Simulation summary

BaLa2Se3 (space group P-3m1) by PBEsol -> lowest ω_opt(Γ) (< 0 if imaginary) 75.79 1/cm
HfS4Sr2 (space group Pbam), -0.5% uniaxial strain along [010] by r²SCAN -> lowest ω_opt(Γ) (< 0 if imaginary) 18.00 1/cm, relative permittivity εr (electronic contribution, averaged over directions) 5.397, directionally averaged long-wavelength refractive index 2.323
Mg2Pd3Sb (space group P-3m1), +1.2% biaxial strain in the (0001) plane by HSE06 -> lowest ω_opt(Γ) (< 0 if imaginary) 67.23 1/cm
CdMgSSe (space group P-4m2) by PET-MAD-S 1.6 (machine-learned potential) -> lowest ω_opt(Γ) (< 0 if imaginary) 47.12 1/cm
Zr8Co2NiPt (space group P422) by PET-OMat-S (machine-learned potential) -> lowest ω_opt(Γ) (< 0 if imaginary) 82.11 1/cm
BaSnF4 (space group Amm2) by r²SCAN -> lowest ω_opt(Γ) (< 0 if imaginary) 90.81 1/cm, relative permittivity εr (electronic contribution, averaged over directions) 2.646, directionally averaged long-wavelength refractive index 1.627
Co7NiTi4 (space group P2/m) by r²SCAN -> lowest ω_opt(Γ) (< 0 if imaginary) -31.61 1/cm
MgLaIrGe2 (space group I-4m2) by HSE03 -> lowest ω_opt(Γ) (< 0 if imaginary) 89.94 1/cm
BLiS4Si (space group I-4) by PBEsol -> lowest ω_opt(Γ) (< 0 if imaginary) 123.6 1/cm, relative permittivity εr (electronic contribution, averaged over directions) 5.432, directionally averaged long-wavelength refractive index 2.331, birefringence Δn (ne − no) 0.024
As4SiSnZn2 (space group I-42m), at 1.5 GPa by LDA -> lowest ω_opt(Γ) (< 0 if imaginary) 61.29 1/cm
ILaNa2O6 (space group R-3) by PBEsol -> lowest ω_opt(Γ) (< 0 if imaginary) 97.98 1/cm, relative permittivity εr (electronic contribution, averaged over directions) 3.731, directionally averaged long-wavelength refractive index 1.931, birefringence Δn (ne − no) -0.005
GeHgSb2 (space group R-3m) by PBEsol -> lowest ω_opt(Γ) (< 0 if imaginary) 81.77 1/cm